First-principles data

When a Ba monovacancy in PtLa₂BaO₅ (space group P4/mbm) (in the growth limit that most favours this defect) is calculated with r2SCAN with HSE06 band edges (remark: further charges may be stable), the defect formation enthalpy with the Fermi energy at midgap is -0.34 eV.
When a F substitutional on O in TiSc₂CaO₆ (space group R3) (9b (0.08 0.71 0.28), allowed μ_i giving the lowest defect E_form) is calculated with r2SCAN with HSE06 band edges (remark: further charges may be stable), the defect formation enthalpy with the Fermi energy at midgap is -1.04 eV.